Computed values

When an unsupported (101) slab of rutile TiO2 (space group P42/mnm) containing 6 cation layers (2×1 supercell, 1 NH3 adsorbed on each surface per 50 Å² cell) is calculated with r2SCAN+rVV10 (remark: not checked against measurements; sensitive to the arrangement of H; the k-mesh can miss a band edge), the two-surface average ionization energy (IE) is 5.70 eV, the electron affinity averaged over both surfaces is 3.29 eV and the calculated band gap E_g (counting any surface states) is 2.42 eV.
We ran HSE06 on r2SCAN+rVV10 geometries on a free-standing (100) film of 6 cation layers cut from polar orthorhombic (Pca21) ZrO2 (polar axis c, with 1 H2O taken up on each face per 26 Å² cell) (remark: this method missed its lab check; sensitive to the arrangement of H; the k-mesh can miss a band edge) and found that its bulk-referenced ionization potential (average of the two surfaces) is 7.94 eV.
When a free-standing (100) film of 8 cation layers cut from tetragonal (P42/nmc) HfO2 (indexed on a 3.6 × 3.6 × 5.2 Å cell, with 3 HCl taken up on each face per 37 Å² cell) is calculated with r2SCAN+rVV10 (remark: the same calculation in HSE06 missed its lab check; some molecules are loosely bound and turn easily; sensitive to the arrangement of H; the k-mesh can miss a band edge), the bulk-referenced ionization potential (average of the two surfaces) is 8.43 eV.
When a free-standing (001) film of 6 cation layers cut from θ (C2/m) Al2O3 (indexed on a 11.8 × 2.9 × 5.6 Å cell, 2×1 cell, with 3 HF taken up on each face per 34 Å² cell) is calculated with one-shot HSE06 on r2SCAN+rVV10 orbitals and geometries (remark: this method missed its lab check; some molecules are loosely bound and turn easily; sensitive to the arrangement of H; the k-mesh can miss a band edge), the bulk-referenced ionization potential (average of the two surfaces) is 9.35 eV.
We ran r2SCAN+rVV10 on a free-standing (101) slab of tetragonal (P42/nmc) Hf0.5Zr0.5O2 with 6 cation layers (clean (1×2) surface unit cell, Hf planes alternating with Zr planes, indexed to a 3.6 × 3.6 × 5.2 Å bulk cell) (remark: the same calculation in HSE06 missed its lab check; the k-mesh can miss a band edge) and found that its ionization energy from the bulk VBM at the surface with the higher vacuum level is 7.58 eV and its depth of the bulk valence band maximum below the lower of the two surface vacuum levels is 7.55 eV.
We ran r2SCAN+rVV10 on an isolated slab of 6 cation layers cut parallel to the (-201) plane of β-Ga2O3 (space group C2/m) (indexed with a = 12.2 Å, b = 3.0 Å, c = 5.8 Å, no adsorbates) (remark: not checked against measurements; the k-mesh can miss a band edge) and found that its two-surface average ionization energy (IE) is 8.02 eV, its electron affinity averaged over both surfaces is 5.08 eV and its calculated band gap E_g (counting any surface states) is 2.94 eV.
When the 6-cation-layer free-standing (10-10) slab of hexagonal wurtzite ZnO (P63mc) (biaxial strain ε = -2%, bare surfaces) is calculated with one-shot HSE06 on r2SCAN+rVV10 orbitals and geometries (remark: not checked against measurements; the k-mesh can miss a band edge), the two-surface average ionization energy (IE) is 6.97 eV, the electron affinity averaged over both surfaces is 4.57 eV and the calculated band gap E_g (counting any surface states) is 2.40 eV.
When a free-standing (0001) film of 4 cation layers cut from wurtzite (P63mc) AlN (2×2 cell, with 3 × (OH⁻ added on the positive face and H⁺ added on the negative face) per 33 Å² cell) is calculated with HSE06 on r2SCAN+rVV10 geometries (remark: this method missed its lab check; sensitive to the arrangement of H; the k-mesh can miss a band edge), the ionisation potential from the bulk valence band maximum at the positively polarised face is 6.18 eV and the bulk-referenced ionization potential of the negatively polarized surface is 4.97 eV.